Crystal  Functional  Work of separation [J/m²]  Shortest distance across [Å]  Interface dipole [eV]
monoclinic ZrO2(11-1) covered by CdO(100)  r²SCAN+rVV10  1.12  2.12  -1.67